Computed values

We ran r²SCAN+U and HSE06 on Al4Cr2O9 in P-3c1, #165 and found that its static permittivity is 10.1. When cadmium oxalate in P2_1/c, #14 is calculated with DFT-r2SCAN, the mean on site force constant (Cd) is 136 N/m, the mean on site force constant (C) is 869 N/m and the mean on site force constant (O) is 426 N/m. We ran r²SCAN+U on Mn2Sb2O7 in Fd-3m and found that its rms displacement along one axis at 298 K (Mn) is 0.109 Å, its rms displacement along one axis at 298 K (Sb) is 0.052 Å and its rms displacement along one axis at 298 K (O) is 0.087 Å. When electrons in La6BO6N3 in Cmcm, #63 is calculated with HSE06+SOC, the Seebeck coefficient at 300 K (doping 1e+18 per cm³) is -468 μV/K, the Seebeck coefficient at 300 K (doping 1e+19 per cm³) is -273 μV/K and the Seebeck coefficient at 300 K (doping 1e+20 per cm³) is -97 μV/K. When SrMg2(AsO4)2 in P-1 is calculated with DFT-r2SCAN, the mean on site force constant (Sr) is 98 N/m, the mean on site force constant (Mg) is 173 N/m, the mean on site force constant (As) is 814 N/m and the mean on site force constant (O) is 269 N/m. When alpha-CsHF2 in I4/mcm is calculated with DFT-r2SCAN, the rms displacement along one axis at 298 K (Cs) is 0.172 Å, the rms displacement along one axis at 298 K (H) is 0.196 Å and the rms displacement along one axis at 298 K (F) is 0.201 Å. We ran DFT-r2SCAN on MoAl5 in P6322 (remark: without LO-TO splitting) and found that its top optical phonon is 420 cm-1. We ran DFT-r2SCAN on Ba2O(SO4) in C2/m, #12 and found that its highest phonon frequency is 1193 cm-1, its highest longitudinal phonon frequency at gamma is 1193 cm-1, its mean phonon frequency is 385 cm-1, its Debye temperature of the mean phonon frequency is 739 K, its widest phonon gap is 351 cm-1 and its zero point energy is 71.7 meV/atom. We ran DFT-r2SCAN on Li4Sr3Si2N6 in C2/m, #12 and found that its mean on site force constant (Li) is 81 N/m, its mean on site force constant (Sr) is 116 N/m, its mean on site force constant (Si) is 496 N/m and its mean on site force constant (N) is 232 N/m. When CaCd2Sb2 in P-3m1 is calculated with r²SCAN and r²SCAN+rVV10, the highest polar longitudinal frequency is 194 cm-1. When yttrium oxyfluoride in Fddd, #70 is calculated with DFT-r2SCAN (remark: has imaginary modes), the most imaginary phonon frequency is -104 cm-1, the highest phonon frequency is 609 cm-1 and the highest longitudinal phonon frequency at gamma is 609 cm-1. We ran DFT-r2SCAN on Al(TeO3)F in P21/c (at 600 K) and found that its lattice thermal conductivity is 4.5 W/(m K), its isotopically pure lattice thermal conductivity is 4.5 W/(m K), its lattice thermal conductivity in 100 nm grains is 3.5 W/(m K), its lattice thermal diffusivity is 1.4 mm²/s, its isochoric heat capacity is 3.11 MJ/(m³ K) and its heat capacity weighted anharmonic linewidth percent of frequency is 2.8. We ran DFT-r2SCAN on Sr6Y2Al4O15 in C2, #5 (remark: signs depend on the cell's orientation) and found that its ions' part of the Pockels coefficient (r22) is 1.73 pm/V, its ions' part of the Pockels coefficient (r41) is 0.44 pm/V, its ions' part of the Pockels coefficient (r32) is -0.35 pm/V, its ions' part of the Pockels coefficient (r61) is -0.39 pm/V, its ions' part of the Pockels coefficient (r12) is 0.31 pm/V and its ions' part of the Pockels coefficient (r52) is -0.16 pm/V. When SrNi2Fe(PO4)3 in Imma is calculated with r²SCAN+U, the nearest neighbours (P–O) is 1.52 Å, the nearest neighbours (Fe–O) is 1.97 Å, the nearest neighbours (Ni–O) is 2.05 Å and the nearest neighbours (Sr–O) is 2.64 Å. We ran r²SCAN+U and HSE06 on BiNi2FeO6 in R3, #146 and found that its largest longitudinal e is 0.49 C/m², its largest longitudinal d is 3.2 pC/N, its largest shear d is 6.8 pC/N, its size of hydrostatic d is 1.2 pC/N, its largest longitudinal g is 24.6 mV m/N and its largest thickness coupling k2 is 0.6 %. We ran DFT-r2SCAN on Ba4AgAuO6 in Cmcm, #63 (at 600 K) and found that its lattice thermal conductivity is 1.5 W/(m K), its isotopically pure lattice thermal conductivity is 1.5 W/(m K), its lattice thermal conductivity in 100 nm grains is 1.2 W/(m K), its lattice thermal diffusivity is 0.67 mm²/s, its isochoric heat capacity is 2.18 MJ/(m³ K) and its heat capacity weighted anharmonic linewidth percent of frequency is 7.9.